DFT results

Hg₄S₃Se (Cm, No. 8) by PBEsol -> wavenumber of the lowest-lying optical phonon at the Brillouin zone centre (negative if imaginary) 20.94 cm^-1
Ru₂CuZn (P4mm, No. 99) by PBEsol -> wavenumber of the lowest-lying optical phonon at the Brillouin zone centre (negative if imaginary) 132.1 cm^-1, e-ph resistivity at 300 K (I ∥ ab) 7.478 uOhm cm, c-axis ρ_e-ph at 300 K 21.68 uOhm cm, electron-phonon coupling constant λ 0.211, electron mean free path at 300 K 12.59 nm